InAlO3 (Pm-3m), at 2 GPa
functional: revPBE
calculated band gap: 0.0 eV

GaMnPt₂ (No. 225), at the lattice parameters of Co₂MnGa
functional: PBEsol
average nearest-neighbour interatomic distance: 2.439 angstrom
average of the 8 shortest interatomic distances from the Pt site: 2.439 angstrom